{"compound": "YPt2Al", "space_group": "P63/mmc", "method": "BLYP", "V/N [Å³/atom]": 19.9}
{"compound": "Zr2Nb2Si3", "space_group": "C2/m", "method": "PET-OMat-S (machine-learned potential)", "V/N [Å³/atom]": 18.2}
{"compound": "ordered Mg0.25Cd0.75Se0.75Te0.25", "space_group": "Pmm2", "system": "-0.5% equibiaxial strain in (001)", "method": "PET-OMAD-S (machine-learned potential)", "V/N [Å³/atom]": 23.0}
{"compound": "ordered GeCdS1.5Te0.5", "space_group": "Cm", "method": "PET-MAD-S 1.6 (machine-learned potential)", "V/N [Å³/atom]": 23.1}
{"compound": "Ni2PdCuIn2", "space_group": "P-6m2", "method": "DFT (r2SCAN)", "V/N [Å³/atom]": 14.9}
{"compound": "Sc2CI2", "space_group": "R-3m", "system": "initial symmetry C2/m", "method": "rev-vdW-DF2", "V/N [Å³/atom]": 22.9}
{"compound": "ZrCoSi", "space_group": "Pnma", "system": "+2.4% equibiaxial strain in (010)", "method": "SevenNet-0 (machine-learned potential)", "V/N [Å³/atom]": 15.1}
{"compound": "Ca2RuZnO6", "space_group": "I4/m", "method": "SevenNet-0 (machine-learned potential)", "V/N [Å³/atom]": 11.8}
{"compound": "In2PbF4", "space_group": "I4/mmm", "method": "DFT (LDA)", "V/N [Å³/atom]": 17.4}
{"compound": "ordered Ga0.75Al0.25P0.25As0.75", "space_group": "P3m1", "method": "BEEF-vdW", "V/N [Å³/atom]": 23.2}
{"compound": "FeCoPd6", "space_group": "P4/mmm", "system": "under 7.5 GPa", "method": "DFT-PBEsol", "V/N [Å³/atom]": 13.4}
{"compound": "Ir2Co7Ni", "space_group": "P3m1", "method": "DFT-PBEsol", "V/N [Å³/atom]": 11.4}